Calculated properties

When TiCuGeSi (100) (P4/nmm, #129) (9.0 Å film) is calculated with r²SCAN, the work function is 4.6 eV.
We ran r²SCAN on SrCaSnO4 (Cmcm, #63) (remark: doubtful) and found that its hole mass (harmonic mean over directions) is 1.346 m_e.
When Co2ZrGe2 (100) (I4/mmm, #139) (7.5 Å film) is calculated with r²SCAN, the calculated band gap is 0.0 eV.
When a Mn_Nb center in rock-salt niobium(IV) carbide (Fm-3m, #225) (1 in 16) is calculated with PBEsol (remark: doubtful), the net spin moment of the cell is 1.726 μB.
When a Zn_Pd center (11-fold site) in Pd2P (P31m, #157) (1 in 18) is calculated with EV93, the density of states within about 0.4 eV of the Fermi level is 0.512 states/eV per atom.
We ran HSE06 on a thin (100)-oriented layer of Ba2CdB2O6 (about 8 Å thick, with Pb for the outermost Ba) and found that its calculated smallest direct gap is 4.332 eV.
When a Ca_Al^0 center (site 1 of 5) in Ca2AgAl7 (P4mm, #99) (40-atom cell) is calculated with r²SCAN, the mean outward shift of the defect site's first shell of neighbours is 0.180 Å and the largest shift of a host atom is 0.465 Å.
We ran PBEsol on a V_Rh^0 center in Y5Rh2Au (Fmmm, #69) (32-atom cell) and found that its density of states within about 0.4 eV of the Fermi level is 0.972 states/eV per atom.